GGA-PBEsol gives rhombohedral Al4C3 (R-3m) (carriers: electrons, per-atom: 0.1) a superconducting transition temperature at a doping of 0.1 electrons per atom of 17.7 K, a superconducting Tc from an anisotropic calculation with 0.1 excess electrons/atom of 19.6 K, an electron-phonon coupling constant λ at a doping of 0.1 electrons per atom of 0.84 and an Allen-Dynes logarithmic average frequency ωln for n-type doping of 0.1 carriers per atom of 30.5 meV.